N on O's site in monoclinic ZrO2 (P21/c) (on the O site with 3 Zr neighbours at a mean 2.09 Å, net spin 1 μB at charge +4 and 0 μB at charge +3, in a metastable form at charge +4) was studied in HISS (remark: it has rearranged away from the named sites; one charge is never the lowest (negative U); the spin is unsure; such barriers missed their lab check, and real ones can be far lower), where its classical barrier for electron capture at charge state +4 (configuration-coordinate diagram) equals 1.69 eV and its activation barrier for capture of an electron at charge +4, Marcus model equals 1.29 eV.
Within DD-r2SCAN, a substitutional Ta impurity at the Al site in alpha-aluminum oxide (total magnetic moment 1 μB for q = -3 and 0 μB for q = -4, metastable configuration at q = -4) (remark: one charge is never the lowest (negative U); such barriers missed their lab check, and real ones can be far lower) is found to have a classical barrier for electron capture at charge state -3 (configuration-coordinate diagram) of 0.04 eV and an activation barrier for capture of an electron at charge -3, Marcus model of 0.04 eV.
Within PBEsol, the band of the bend of OH bonded to Ga (the lower in wavenumber of 2 such; one mode per cell) at the reacting site after the step O-H* + O-AlMe2* → (O)2AlMe* + CH4 (earlier: AlMe3 monomer binds at O-H and loses Me as CH4) on amorphous InGaZnO4 with 6.9 OH/nm² (cell covering 1.2 square nanometres) (remark: such values missed their lab check in r2SCAN+rVV10; one small patch, and a learned potential made the glass; another conformer than in r2SCAN+rVV10; the product may have lower forms) is found to have a vibrational frequency in the harmonic approximation of 813 cm-1.
Within r2SCAN, α-In2Se3-type Al2SSe2 QL, atomic order Se-Al-S-Al-Se (bottom first) (AbCaB form, metals in octahedral sites and middle anion centred, fixed polar-phase cell) (remark: not checked against measurements) is found to have a relative energy (polar phase set to zero) of 506.37 meV per 5-atom cell.